DD-PBE0 predicts that InAl2N3 [No. 156] (ε_[0001] = +1%, uniaxial) has a calculated direct band gap of 2.327 eV.
AM05 gives Al2PAs [No. 115] ([001] axis strained by +2.4%, remaining dimensions unchanged) a calculated direct band gap of 1.505 eV.
CAM-B3LYP gives LuScB2O6 [R-3] (-1% uniaxial strain along [0001]) a calculated direct band gap of 9.976 eV, an E_strained − E_unstrained of 0.491 meV/atom and a σ_uniaxial (tensile > 0) of -1.469 GPa.
WC gives CsRbH2S2 [No. 6] (ε_biax = +1.5% in the (100) plane, all other strains zero) a calculated direct band gap of 2.967 eV.